Simulation summary

| Formula | Case | Theory | Remark | Energy barrier from the adsorbed reactants to the transition state [eV] | Transition-state energy minus the sum of the isolated reactant energies [eV] | Activation energy of the reverse reaction starting from the adsorbed products [eV] |
|---|---|---|---|---|---|---|
| (101) face of low cristobalite (SiO₂) bearing 4.9 Cl atoms per nm² | etch step (*O)3SiCl + HCl(g) + H2O(g) → (*O)2SiCl2 + *OH + H2O(g) (HCl breaking the Si-O back bond, with H2O as the proton's relay), in-plane cell area of 1.63 nm² | r2SCAN+rVV10 | this method missed its lab check on barriers | 1.54 | 0.87 | 0.11 |